First-principles data

We ran r2SCAN+rVV10 on In4Co3Cs (space group R-3m) and found that its bulk modulus K is 37 GPa.
We ran r²SCAN on Pt2Mn9B8 (space group Pbam) and found that its bulk modulus K is 185 GPa.
We ran r2SCAN+rVV10 on Bi2Sc4O (space group I4/mmm) and found that its bulk modulus K is 82 GPa.
When LaCu3 (space group R-3m) is calculated with r2SCAN+rVV10, the bulk modulus K is 96 GPa.
When GaCoFe14 (space group Cmmm) is calculated with r²SCAN, the bulk modulus K is 176 GPa.
When TiO2 (space group P21/m) is calculated with r²SCAN, the bulk modulus K is 71 GPa. As measured, TiO2 (rutile, P42/mnm) has a bulk modulus of 215.5 GPa (adiabatic, ultrasonic).
We ran r²SCAN on AgHgRu2O7 (space group Imma) and found that its bulk modulus K is 177 GPa.
We ran r²SCAN on PtRhGe4 (space group P4/mmm) and found that its bulk modulus K is 137 GPa.
When Ge2NbOF7 (space group P21) is calculated with r2SCAN+rVV10, the bulk modulus K is 24 GPa.
When AlGa2Ni2Li2 (space group R-3m) is calculated with r²SCAN, the bulk modulus K is 91 GPa.
We ran r2SCAN+rVV10 on Ta2CSeS (space group P63mc) and found that its bulk modulus K is 81 GPa.
We ran r²SCAN on Al8Sc3Lu (space group R3m) and found that its bulk modulus K is 94 GPa.
When CsBa8O8 (space group Cmmm) is calculated with r2SCAN+rVV10, the bulk modulus K is 28 GPa.
We ran r²SCAN on Y2Th2UO10 (space group R-3m) and found that its bulk modulus K is 185 GPa.
We ran r²SCAN on ZrYSb (space group I4/mmm) and found that its bulk modulus K is 80 GPa.
We ran r²SCAN on BeZnSrO3 (space group Cc) and found that its bulk modulus K is 127 GPa.
When Sc5Ru3 (space group P4/mmm) is calculated with r²SCAN, the bulk modulus K is 95 GPa.
When Ni2BaB2 (space group Cmcm) is calculated with PBEsol, the bulk modulus K is 89 GPa.
When Zr4ScLa2S10 (space group C2/m) is calculated with r²SCAN, the bulk modulus K is 78 GPa.
When AlTlAs2 (space group I-42d) is calculated with r²SCAN, the bulk modulus K is 60 GPa.
We ran r²SCAN on MoVC (space group P3m1) and found that its bulk modulus K is 260 GPa.
When In8AuRb3 (space group I-4m2) is calculated with r2SCAN+rVV10, the bulk modulus K is 33 GPa.
We ran r2SCAN+U on ramsdellite MnO2 (space group Pnma) and found that its bulk modulus K is 148 GPa. Measurements on MnO2 (pyrolusite, P42/mnm) find a bulk modulus of 260 GPa (isothermal).
We ran r²SCAN on Cs2H (space group P42/mnm) and found that its bulk modulus K is 4 GPa.